Within r2SCAN, orthorhombic YIrSb (Pnma, orthorhombic) is found to have a C44 of 66.4 GPa, a C55 of 57.6 GPa and a C66 of 42.9 GPa. Cr2Rh3Ir4 (C2/m) was studied in r2SCAN, where its C44 equals 219 GPa, its C55 equals 157 GPa, its C66 equals 214 GPa, its C15 equals 48.2 GPa, its C25 equals 5.0 GPa and its C35 equals -36.1 GPa. triclinic CaVP2O7 (P-1, triclinic) was studied in r2SCAN+U, where its C44 equals 38.4 GPa, its C55 equals 55.3 GPa, its C66 equals 43.9 GPa, its C14 equals 1.4 GPa, its C15 equals -13.0 GPa and its C16 equals -11.3 GPa. triclinic Au4GaSb (P-1, triclinic) was studied in r2SCAN, where its C11 equals 98.5 GPa, its C12 equals 90.7 GPa, its C13 equals 85.4 GPa, its C22 equals 137 GPa, its C23 equals 101 GPa and its C33 equals 116 GPa. Within r2SCAN+rVV10, MnP2S8 (P-1) is found to have a C45 of -4.4 GPa, a C46 of -1.0 GPa and a C56 of 6.1 GPa. Within r2SCAN+U, monoclinic UMo5O16 is found to have a C11 of 298 GPa, a C12 of 68.7 GPa, a C13 of 81.3 GPa, a C22 of 175 GPa, a C23 of 55.1 GPa and a C33 of 281 GPa. Within r2SCAN+rVV10, SrAs2S4 (P1) is found to have a C45 of 0.5 GPa, a C46 of -0.8 GPa and a C56 of -0.1 GPa. monoclinic Tm3Cu4Sn4 (C2/m, monoclinic) was studied in r2SCAN, where its C44 equals 64.1 GPa, its C55 equals 47.9 GPa, its C66 equals 48.8 GPa, its C15 equals 8.6 GPa, its C25 equals 5.2 GPa and its C35 equals -2.4 GPa. CoAl4B2O10 (P21/c) was studied in r2SCAN+U, where its C44 equals 138 GPa, its C55 equals 138 GPa, its C66 equals 149 GPa, its C15 equals 6.1 GPa, its C25 equals -8.1 GPa and its C35 equals -13.7 GPa. Within r2SCAN, Mn2Pd6Sb (C2/m) is found to have a C44 of 49.8 GPa, a C55 of 32.7 GPa, a C66 of 67.1 GPa, a C15 of 18.1 GPa, a C25 of -12.0 GPa and a C35 of -20.6 GPa. Within r2SCAN, tetragonal Ag2AuSiS4 (I-42m, tetragonal) is found to have a C11 of 84.9 GPa, a C12 of 65.5 GPa, a C13 of 59.2 GPa, a C33 of 84.3 GPa, a C44 of 17.7 GPa and a C66 of 31.8 GPa. Within r2SCAN, triclinic Ta2Nb4Mo (P-1, triclinic) is found to have a C44 of 36.9 GPa, a C55 of 55.6 GPa, a C66 of 54.5 GPa, a C14 of -3.0 GPa, a C15 of -2.2 GPa and a C16 of 1.3 GPa. RbSb2 (C2/m) was studied in r2SCAN+rVV10, where its C11 equals 33.6 GPa, its C12 equals 7.5 GPa, its C13 equals 9.2 GPa, its C22 equals 52.0 GPa, its C23 equals 11.8 GPa and its C33 equals 29.0 GPa. monoclinic Ba2Zn2As2O (C2/m, monoclinic) was studied in r2SCAN, where its C46 equals 5.3 GPa. tetragonal NbNi8RhAl2 (P4/mmm, tetragonal) was studied in r2SCAN, where its C11 equals 319 GPa, its C12 equals 160 GPa, its C13 equals 176 GPa, its C33 equals 269 GPa, its C44 equals 149 GPa and its C66 equals 127 GPa. Within r2SCAN, Zr2SnN (P63/mmc) is found to have a C11 of 232 GPa, a C12 of 85.3 GPa, a C13 of 113 GPa, a C33 of 257 GPa and a C44 of 92.0 GPa.